Calculated properties

C (R-3m), neutral C interstitial (C(i)), cell size N_atoms = 36 | rev-vdW-DF2 (remark: doubtful: the moment doesn't fit the electron count, so bands are partly filled on this k-mesh) | total spin moment per cell 1.456 μ_B | maximum local spin moment 0.507 μ_B
Mg2SiO4 (Fd-3m), Ag replacing Mg (Ag(Mg)), 1 out of 16 | PBE+D3(BJ) | total spin moment per cell 1 μ_B | maximum local spin moment 0.380 μ_B